Calculated properties

unsupported 5-cation-layer (111) slab cleaved from ferroelectric o-Hf0.5Zr0.5O2 (Pca21), c as the polar axis, Hf layers alternating with Zr layers, each surface carrying 1 adsorbed H2O per 45 Å² by one-shot HSE06 on r2SCAN+rVV10 orbitals and geometries (remark: the same calculation in r2SCAN+rVV10 missed its lab check; includes the effect of the field from its faces' net charge) -> average adsorption energy E_ads per H2O molecule, referenced to the clean slab (negative if favourable) -1.453 eV
a free-standing (011) film of 8 cation layers cut from polar orthorhombic (Pca21) ZrO2, polar axis c, with 2 × (O replaced by 2 F) on each face per 38 Å² cell by r2SCAN on r2SCAN+rVV10 geometries (remark: not checked against measurements; includes the effect of the field from its faces' net charge; it may have no barrier to the lower form; rough, as the bare film leaves this phase; only metastable) -> reaction energy relative to the bare film per O replaced by 2 F, consuming HF and releasing H2O (negative if favorable) -1.973 eV
a free-standing (111) film of 5 cation layers cut from cubic P-43m HfO2, with 4 H2O taken up on each face per 44 Å² cell by r2SCAN+rVV10 (remark: this method missed its lab check; the film left that phase as it relaxed, and what it became depends on the search; the bare film was held to its symmetry) -> average adsorption energy E_ads per H2O molecule, referenced to the clean slab (negative if favourable) -1.284 eV